At the r2SCAN meta-GGA level, orthorhombic Pt1 Sc1 Si2 (301) (Pnma, no. 62) shows a surface energy of 1.58 J/m².
At the r2SCAN meta-GGA level, orthorhombic B1 Mo1 Ta1 (131) (Cmcm, no. 63) shows a surface energy of 3.39 J/m².
According to r2SCAN meta-GGA, triclinic Li7 Mo12 S16 (100) (P1, no. 1) has a surface energy of 0.51 J/m².
At the r2SCAN+U level, monoclinic Mn1 O6 Si2 Zn1 (120) (P2_1/c, no. 14) shows a surface energy of 1.05 J/m².
At the r2SCAN+rVV10 level, rhombohedral Cu3 Mg2 Rh1 (21-31) (R-3m, no. 166) shows a surface energy of 1.73 J/m².
At the r2SCAN+rVV10 level, triclinic Au3 N20 O56 Y1 (010) (P-1, no. 2) (remark: may be polar) shows a surface energy of 0.30 J/m².
At the r2SCAN+rVV10 level, cubic Ga16 Ni7 Ti6 (331) (Fm-3m, no. 225) (without spin polarization) shows a surface energy of 1.78 J/m².
According to r2SCAN meta-GGA, triclinic Cu1 In3 Se5 (01-1) (P1, no. 1) has a surface energy of 0.44 J/m².
At the r2SCAN meta-GGA level, the (100) surface of SrCa3Ni4(SO4)8 (C2) shows a surface energy of 0.55 J/m².
According to r2SCAN meta-GGA, triclinic Au1 O48 Pb16 Ti3 Zr12 (101) (P1, no. 1) has a surface energy of 0.86 J/m².
According to r2SCAN+rVV10, monoclinic Cd1 O6 Sr2 W1 (010) (P2_1/c, no. 14) has a surface energy of 1.21 J/m².
At the r2SCAN meta-GGA level, tetragonal Ge1 O4 Ti1 (100) (P-42_1m, no. 113) shows a surface energy of 0.97 J/m².
At the r2SCAN meta-GGA level, hexagonal Bi3 Ca5 O1 (0001) (P6_3/mcm, no. 193) shows a surface energy of 0.48 J/m².
At the r2SCAN+rVV10 level, cubic C1 Hf1 Rh3 (100) (Pm-3m, no. 221) shows a surface energy of 1.41 J/m².
According to r2SCAN+rVV10, orthorhombic Ir1 Ni2 (021) (Cmcm, no. 63) has a surface energy of 2.93 J/m².
At the r2SCAN meta-GGA level, hexagonal Ga3 Mg1 Ti5 (10-10) (P6_3/mcm, no. 193) shows a surface energy of 1.64 J/m².
At the r2SCAN meta-GGA level, monoclinic As1 Co1 Zr2 (100) (P2_1/m, no. 11) shows a surface energy of 1.57 J/m².
According to r2SCAN meta-GGA, tetragonal Bi1 Mg8 Pd40 Sb7 (112) (I4/mmm, no. 139) has a surface energy of 1.44 J/m².
According to r2SCAN meta-GGA, tetragonal Ir1 Ni2 V1 (001) (I-4m2, no. 119) (without spin polarization) has a surface energy of 2.94 J/m².
At the r2SCAN+rVV10 level, the (100) surface of TlAuBr4 (C2/c) shows a surface energy of 0.23 J/m².
At the r2SCAN meta-GGA level, tetragonal Cu1 O6 Sr2 Te1 (100) (I4/m, no. 87) shows a surface energy of 1.23 J/m².
According to r2SCAN meta-GGA, the (101) surface of BiAsO4 (I41/a) has a surface energy of 0.56 J/m².
According to r2SCAN+rVV10, monoclinic O6 Sc3 Zr1 (100) (P2_1/m, no. 11) has a surface energy of 1.80 J/m².
At the r2SCAN+rVV10 level, orthorhombic Ag1 Cd1 In1 S3 (011) (C222_1, no. 20) shows a surface energy of 0.58 J/m².